Computed values

At the LDA level, a (11-20)-oriented C2 Nb1 Si1 surface (space group P6_3mc, #186) (8.0 Å thick layer) (remark: doubtful: it includes the strain energy of another functional's geometry) shows a surface energy of 2.15 J/m².